{"formula": "Ag2Au5Zr", "sg": "I4/mmm, #139", "xc": "MGGAC", "near-Fermi-level density of states (DOS, window half-width ≈ 0.2 eV) [states/eV per atom]": 0.341}
{"formula": "In4SiS4", "sg": "Cc", "xc": "mBEEF", "m_h* (harmonic average over directions) [mₑ]": 0.286}
{"formula": "I6Li2Te", "sg": "R-3, #148", "xc": "LDA", "computed E_gap [eV]": 1.83}
{"formula": "CsKLiSb", "sg": "P21/m, #11", "case": "using the CsRbLiSb cell parameters", "xc": "PBEsol", "Voigt–Reuss–Hill shear modulus [GPa]": 6.11, "VRH Young's modulus [GPa]": 15.38, "Voigt-Reuss-Hill Poisson ratio ν_VRH": 0.259, "v_L (polycrystal) [km s⁻¹]": 2.447, "S-wave velocity of the polycrystalline material [km s⁻¹]": 1.395}
{"formula": "CsNa2P", "sg": "Fm-3m, #225", "xc": "MACE-MPA-0 (machine-learned potential)", "lowest ω_opt(Γ) (< 0 if imaginary) [cm-1]": 97.18}
{"formula": "CdI4Nb", "sg": "C2/m, #12", "xc": "rev-vdW-DF2", "remark": "doubtful: a missing or small moment may come from starting with too little spin, or none", "near-Fermi-level density of states (DOS, window half-width ≈ 0.2 eV) [states/eV per atom]": 0.712}
{"formula": "Cu2ZrS3", "sg": "P21/m", "xc": "rVV10", "volume [Å³ per atom]": 19.7}
{"formula": "Cl2O2Pb2Zn", "sg": "C2/m, #12", "xc": "TASK", "electron effective mass [mₑ]": 0.50}
{"formula": "AlLa2O6Y", "sg": "I4/m, #87", "xc": "N12", "computed minimum direct energy gap [eV]": 3.359}
{"formula": "SbSeI", "sg": "Pnma", "case": "+2.25% biaxial strain in the (001) plane, other dimensions held", "xc": "HSE06@PBE", "computed minimum direct energy gap [eV]": 2.061}
{"formula": "PdSeTe3W", "sg": "P3m1, #156", "xc": "PET-OMAD-S (machine-learned potential)", "E_form [eV/atom]": -0.04}
{"formula": "FNS", "sg": "P-421c, #114", "case": "at 3 GPa", "xc": "r2SCAN+D3(BJ)", "remark": "doubtful: two programs disagree under rev-vdW-DF2", "volumetric change [%]": -10.40}
{"formula": "LiMnRu2", "sg": "R-3m, #166", "case": "at 6 GPa", "xc": "PET-OMat-S (machine-learned potential)", "volume [Å³ per atom]": 11.8}
{"formula": "HfO8Sn3", "sg": "Cmmm, #65", "case": "-2.25% equibiaxial strain in (100)", "xc": "MACE-MPA-0+D3(BJ) (machine-learned potential)", "volume [Å³ per atom]": 12.0}
{"formula": "orthorhombic antimony selenide", "sg": "Pnma, #62", "case": "sheared by +1.5% between the [001] and [010] axes", "xc": "HSE06+D3", "electron effective mass [mₑ]": 0.30, "experiment": "unstrained Sb2Se3 (Pnma): electron mass 2.2 m_e"}
{"formula": "MgNi12Si3", "sg": "P4/mmm, #123", "xc": "SevenNet-0 (machine-learned potential)", "incompressibility [GPa]": 178}
{"formula": "Cu4FeS7Si2", "sg": "C2, #5", "xc": "PBEsol", "remark": "not the ground state", "magnetization M [μB per atom]": 0.29}
{"formula": "Ge2MoSi4Ta2", "sg": "C2, #5", "xc": "mBEEF", "remark": "doubtful: it includes the strain energy of another functional's geometry", "E_form [eV/atom]": -0.27}
{"formula": "Sr3Sc2O6", "sg": "I4/mmm", "xc": "rigid-ion Morse (force field)", "volume [Å³ per atom]": 15.5}
{"formula": "Co5Pt2", "sg": "C2/m", "xc": "r2SCAN", "near-Fermi-level density of states (DOS, window half-width ≈ 0.2 eV) [states/eV per atom]": 0.831, "spin polarization ratio near the Fermi energy [%]": -68.07, "largest local spin magnetic moment μ_spin [Bohr magnetons]": 1.983}
{"formula": "Cu2Pt2Zn", "sg": "R-3m, #166", "xc": "r2SCAN", "E_form [eV/atom]": -0.11}
{"formula": "AsCsH", "sg": "C2/m, #12", "xc": "r2SCAN50", "computed minimum direct energy gap [eV]": 3.561}
{"formula": "InPd3", "sg": "Pm-3m, #221", "xc": "LDA", "volume [Å³ per atom]": 15.2}
{"formula": "GaIr4La2Si3", "sg": "P-4m2, #115", "xc": "SevenNet-0 (machine-learned potential)", "incompressibility [GPa]": 150}